Calculated properties

According to HSE06 on r²SCAN geometries, an O atom (bonded to 3 Ga; 2.74 Å from the defect) at interstitial H (charge +1; as a hydroxyl; nearest metals Ga at 2.3 Å, In at 2.5 Å, In at 2.8 Å, In at 3.1 Å and Zn at 3.2 Å) in amorphous InGaZnO4 cooled from the melt at 3 K/ps (remark: such values missed their lab check; a learned potential made the glass) has a C_Q (e²qQ/h) of ¹⁷O of 5.48 MHz.